K5RbAu4BrCl in Imm2
functional: mBEEF
volume: 32.7 Å³/atom

Ag2Zn2In2TeSe5 in P1
functional: HISS
volume: 27.0 Å³/atom

Sc2RuIr in P4/mmm
functional: OFR2
volume: 16.2 Å³/atom

W2IrPt in Cmmm
functional: BLYP
volume: 16.0 Å³/atom

YScC in P2/m
functional: HSE
volume: 20.3 Å³/atom

FeCo2Mg4 in I4/mmm
functional: MACE-MPA-0 (machine-learned potential)
volume: 16.6 Å³/atom

GaSnSe3 in P-31m
functional: r2SCAN+rVV10
volume: 25.9 Å³/atom

Cd3Zn2S4Se in R3m, [11-20] axis strained uniaxially by -1%
functional: PBE0+SOC
volume: 23.7 Å³/atom

LuCu4In in F-43m, +1.2% (001) biaxial strain
functional: HSE
volume: 15.7 Å³/atom

InAl2PAs2 in Immm
functional: HSE
volume: 18.9 Å³/atom

CsPdBr3 in C2/m
functional: GGA-PBEsol
volume: 35.8 Å³/atom

In3Al2P3Sb2 in R3m
functional: GGA-PBEsol
volume: 26.8 Å³/atom

PtAg2Au in P4/mmm
functional: r²SCAN
volume: 16.7 Å³/atom

Ba5S4Se in C2/m
functional: PET-OMat-S (machine-learned potential)
volume: 34.4 Å³/atom

Nb2Ga in I4/mmm
functional: MS2
volume: 16.9 Å³/atom

Hg2Zn3S2Te3 in Imm2, [100] axis strained uniaxially by -1%
functional: GGA-PBEsol
volume: 26.5 Å³/atom

Ba2NF in R-3m, at 2 GPa
functional: GGA-PBEsol
volume: 21.5 Å³/atom

Ti2ZrVGe2 in P-4m2
functional: vdW-DF3-opt2
volume: 16.5 Å³/atom

Hf2ZrGa3Al6 in Fmmm, at 6 GPa
functional: rMS-RPBEl
volume: 16.5 Å³/atom

InGa2P2Sb in Imm2, [010] axis strained uniaxially by -2.25%
functional: MS2
volume: 24.1 Å³/atom

Mg2Zn2SnPbO8 in C2/m
functional: SevenNet-l3i5 (machine-learned potential)
volume: 12.3 Å³/atom

Ag2In2SeS3 in C2, +1% (001) biaxial strain
functional: GGA-PBEsol
volume: 24.8 Å³/atom

SrCuO2 in Cmmm
functional: r2SCAN+D3(BJ)-ATM
volume: 13.0 Å³/atom

Mo2IrRu5Al4 in I4/mmm
functional: r²SCAN
volume: 13.7 Å³/atom

Cs2TeCl4I2 in I4/mmm, at 4.5 GPa
functional: r2SCAN+D3(BJ)-ATM
volume: 30.5 Å³/atom

Cs4TlBr5 in I4, -0.5% (001) biaxial strain
functional: r²SCAN
volume: 46.2 Å³/atom

Ga2AsSb in Cm
functional: GGA-PBEsol
volume: 25.5 Å³/atom

La2TaNb3Au4 in C222
functional: GGA-PBEsol
volume: 21.2 Å³/atom

Mo3Al2Cu3 in P-4m2
functional: r2SCAN+SOC
volume: 13.9 Å³/atom

PdTl2F6 in Fm-3m, [110] axis strained uniaxially by -2.25%
functional: PET-MAD-S 1.6 (machine-learned potential)
volume: 17.3 Å³/atom

KClF6 in R-3
functional: r2SCAN+D3(BJ)
volume: 13.7 Å³/atom

MgCdS2 in R-3m
functional: HSE
volume: 24.4 Å³/atom